DFT results

- TcCrLiO4 in Cmc2_1: r²SCAN+U ΔHf -2.10 eV atom⁻¹
- MgMnO3 in R-3: r²SCAN+rVV10 ΔHf -2.53 eV atom⁻¹
- ThNCl in P4/nmm: HSE06+D3 ΔHf -2.39 eV atom⁻¹
- BeZnTe2 in I-42d: HSEsol ΔHf -0.53 eV atom⁻¹
- Zn4Pd5Sr3 in C2/m: r²SCAN ΔHf -0.59 eV atom⁻¹
- Cs2GeF6 in Fm-3m: HSE06 ΔHf -2.89 eV atom⁻¹
- U4C2N in R-3m: r²SCAN ΔHf -0.49 eV atom⁻¹
- RbOH·2H2O in P4mm: r²SCAN ΔHf -1.22 eV atom⁻¹ [measured: RbOH(H2O)2 (phase not stated): formation enthalpy = -250.8 kcal/mol (298 K)]
- BiPb3 in P-6m2: r²SCAN ΔHf 0.06 eV atom⁻¹
- β-ZrNCl: r²SCAN+D4 ΔHf -2.19 eV atom⁻¹
- Os5Hf3Sc4 in P4/mmm: r²SCAN ΔHf -0.59 eV atom⁻¹
- PCl3 in P6_3: r²SCAN+D4 ΔHf -0.85 eV atom⁻¹